DFT results

[mBEEF] LuNbN2 [P63/mmc], neutral Vac_Lu defect, 32-atom supercell: calculated gap between filled and empty levels = 0.000 eV